## HfO₂ glass, Al interstitial
HSE06 results
remark: this method missed its lab check; a learned potential made the glass
site-to-site standard deviation of the vertical transition level (+1 → +2) relative to the valence band maximum: 0.47 eV